Computed values

Within rev-vdW-DF2, HfOs (space group Pm-3m) (+2% biaxial strain in the (111) plane) is found to have a calculated band gap E<sub>g</sub> of 0.00 eV.

Cd4S2TeSe (space group Pmm2) (Pm order with 62% unlike pairs) was studied in PBE0@PBE, where its calculated band gap E<sub>g</sub> equals 1.89 eV.

Within DFT-HSE06, tetragonal RuTiCa<sub>2</sub>O<sub>6</sub> (space group P4/mmm) is found to have a calculated band gap E<sub>g</sub> of 0.00 eV.

orthorhombic TiSi<sub>2</sub>O<sub>6</sub> (space group C222) was studied in PBE+U, where its calculated band gap E<sub>g</sub> equals 4.27 eV.

Within DFT-PBE, orthorhombic ordered Sn<sub>0.5</sub>Si<sub>0.5</sub>O<sub>2</sub> (space group Fmmm) (constrained to the GeSiO<sub>4</sub> lattice) is found to have a calculated band gap E<sub>g</sub> of 2.51 eV.

Within DFT-r2SCAN, Pb2ZrNbO6 (space group P4/mmm) (at 4 GPa) is found to have a calculated band gap E<sub>g</sub> of 0.00 eV.

monoclinic Hg<sub>2</sub>BaSi<sub>2</sub>Te<sub>7</sub> (space group Pc) was studied in HSE06@PBE (remark: doubtful: the gap is so narrow that the bands may be crossed or inverted), where its calculated band gap E<sub>g</sub> equals 0.05 eV.

α-Pt<sub>2</sub>Si (uniaxial [001] strain of +1.5%, laterally clamped) was studied in DFT (LDA), where its calculated band gap E<sub>g</sub> equals 0.00 eV.

Within PBE+SOC, GaP is found to have a calculated band gap E<sub>g</sub> of 1.56 eV. In the lab, it shows a band gap of 2.3 eV (zincblende, 300 K).

Within GW (G₀W₀@PBE), orthorhombic SnTiCa<sub>2</sub>O<sub>6</sub> (space group Pmm2) is found to have a calculated band gap E<sub>g</sub> of 4.40 eV.

trigonal MoNbS<sub>3</sub>Se (space group P3m1) (pressurized to 2 GPa) was studied in GFN1-xTB (tight binding), where its calculated band gap E<sub>g</sub> equals 0.00 eV.

GeSi2O6 (space group C2) (+0.5% biaxial strain in the (010) plane) was studied in HSE06@PBE, where its calculated band gap E<sub>g</sub> equals 6.27 eV.